transition-state theory on r2SCAN+rVV10 predicts that the reaction MoF6 → MoF5* + F* at a full inhibitor layer of acetylacetone (enol) (bound by Hacac → C5H7O2* + H*; 0.7 per nm²) on amorphous SiO2 film surface with an areal OH density of 4.1/nm² (1.45 nm² cell, gas at 10 Pa) (remark: not checked against measurements; from a constrained structure, not a true saddle; one patch of a glass that a learned potential made; the slab has a lower form; with estimated vibrations) has a base-10 logarithm of the Arrhenius A factor for reaction from the adsorbed precursor state in s⁻¹ at 400 °C of 12.4 and a log10 of the surface reaction rate constant relative to the adsorbed state, k in s⁻¹, T = 400 °C of 6.4.

transition-state theory on r2SCAN+rVV10 predicts that the reaction [C5H14NSi]* + AlCl3 → Cl* + [C5H14NSi]AlCl2* at a full inhibitor layer of (dimethylamino)trimethylsilane (bound by SiMe3(NMe2) → SiC5H14N* + ½ H2; 1.9 per nm²) on clean Ru(0001) (1.57 nm² cell, gas at 10 Pa) (remark: not checked against measurements; from a constrained structure, not a true saddle; with estimated vibrations) has a base-10 logarithm of the Arrhenius A factor for reaction from the adsorbed precursor state in s⁻¹ at 250 °C of 13.1 and a log10 of the surface reaction rate constant relative to the adsorbed state, k in s⁻¹, T = 250 °C of -4.4.